Calculated properties

RPBE//rev-vdW-DF2 predicts that BH<sub>3</sub> on acac-precovered Rh(111) (1.9 acac/nm²) (1.57 nm² cell, acac: acetylacetonate) (remark: the same calculation in rev-vdW-DF2 missed its lab check on clean surfaces; the clean surface's cell may differ in width) has a change in adsorbate binding energy from the clean surface (positive = weakened, negative = strengthened) of 0.21 eV.
RPBE//rev-vdW-DF2 predicts that atomic H adsorbed on Ru(0001) precovered with 1.3 cymene per nm² (1.59 nm² cell, cymene: p-cymene) (remark: the same calculation in rev-vdW-DF2 missed its lab check on clean surfaces; the clean surface's cell may differ in width) has a change in adsorbate binding energy from the clean surface (positive = weakened, negative = strengthened) of 0.00 eV.